{"formula": "ScPS2", "sg": "Cm", "xc": "r²SCANh", "calculated band gap [eV]": 1.8}
{"formula": "Ga2Al5As2Sb5", "sg": "R3m", "case": "+2.4% uniaxial strain along [0001]", "xc": "LDA", "calculated band gap [eV]": 0.2}
{"formula": "Te2As2S", "sg": "R-3m", "case": "at 4 GPa", "xc": "HSE06+D3(BJ)", "calculated band gap [eV]": 0.7}
{"formula": "Ga6AlN7", "sg": "R3m", "xc": "HSE06", "calculated band gap [eV]": 3.2}
{"formula": "Zr4GaC2P", "sg": "P-6m2", "xc": "LDA", "calculated band gap [eV]": 0.0}
{"formula": "Ti2NbSb", "sg": "P4/mmm", "xc": "PBEsol+DMFT", "calculated band gap [eV]": 0.0}
{"formula": "NaSbSe3", "sg": "C2/m", "xc": "HISS+SOC", "calculated band gap [eV]": 2.2}
{"formula": "BiSbGeO5", "sg": "Cm", "case": "+0.8% uniaxial strain along [001]", "xc": "HSE06", "calculated band gap [eV]": 3.5}